compound, symmetry, theory, result
monoclinic C12H9Cl2CuN3S, Cc, r²SCAN+rVV10, VB effective density of states at 300 K 2.2e+20 cm^-3; ΔE to next VB (same spin) 0.19 eV; energy distance to the opposite-spin VBM 0.02 eV
tetragonal MnSnRuO6, P42nm, r²SCAN+U, VB effective density of states at 300 K 1.4e+20 cm^-3; ΔE to next VB (same spin) 0.38 eV; energy distance to the opposite-spin VBM 0.53 eV
rhombohedral TlIrF6, R-3, DFT (r2SCAN), VB effective density of states at 300 K 4.6e+20 cm^-3; ΔE to next VB (same spin) 1.23 eV; energy distance to the opposite-spin VBM 0.32 eV
trigonal K2BaMnV2O8, P-3m1, r²SCAN+U, VB effective density of states at 300 K 1.8e+21 cm^-3; ΔE to next VB (same spin) 0.00 eV; energy distance to the opposite-spin VBM 1.07 eV
Sr4Th3PuN8, R-3m, DFT (r2SCAN), VB effective density of states at 300 K 9.3e+18 cm^-3; ΔE to next VB (same spin) 0.14 eV; energy distance to the opposite-spin VBM 0.50 eV
monoclinic Ca2CrHfO6, P21/c, r²SCAN+U, VB effective density of states at 300 K 6.5e+20 cm^-3; ΔE to next VB (same spin) 0.00 eV; energy distance to the opposite-spin VBM 0.78 eV
monoclinic Rb2SrUSe4, P2/m, r²SCAN+rVV10, VB effective density of states at 300 K 8.8e+19 cm^-3; ΔE to next VB (same spin) 0.31 eV; energy distance to the opposite-spin VBM 1.04 eV
monoclinic GdAtBr2, C2/m, r²SCAN+rVV10, VB effective density of states at 300 K 7.9e+19 cm^-3; ΔE to next VB (same spin) 0.07 eV
K2PaU2Se6, C2/m, r²SCAN+rVV10, VB effective density of states at 300 K 9.2e+20 cm^-3; ΔE to next VB (same spin) 0.00 eV; energy distance to the opposite-spin VBM 2.15 eV
monoclinic strontium gadolinium tantalate (Sr2GdTaO6), P21/c, DFT (r2SCAN), VB effective density of states at 300 K 1.3e+20 cm^-3; ΔE to next VB (same spin) 0.00 eV; energy distance to the opposite-spin VBM 0.23 eV
CaFeSnF6, P42nm, r²SCAN+U, VB effective density of states at 300 K 5.8e+20 cm^-3; ΔE to next VB (same spin) 0.00 eV; energy distance to the opposite-spin VBM 0.84 eV
trigonal RbScPuBr6, P-31c, r²SCAN+rVV10, VB effective density of states at 300 K 5.1e+20 cm^-3; ΔE to next VB (same spin) 0.00 eV
triclinic RbLi2SnF8, P-1, DFT (r2SCAN), VB effective density of states at 300 K 8.5e+20 cm^-3; ΔE to next VB (same spin) 0.16 eV; energy distance to the opposite-spin VBM 0.40 eV
monoclinic barium chromate(V) (Ba3Cr2O8), Cc, r²SCAN+U, VB effective density of states at 300 K 2.5e+20 cm^-3; ΔE to next VB (same spin) 0.00 eV; energy distance to the opposite-spin VBM 2.42 eV
tetragonal NaGdCr2O8, I-4m2, DFT (r2SCAN), VB effective density of states at 300 K 3.7e+20 cm^-3; ΔE to next VB (same spin) 0.03 eV; energy distance to the opposite-spin VBM 0.01 eV
rhombohedral zinc ferrite (ZnFe2O4), R3m, r²SCAN+U, VB effective density of states at 300 K 7.4e+19 cm^-3; ΔE to next VB (same spin) 0.14 eV; energy distance to the opposite-spin VBM 0.14 eV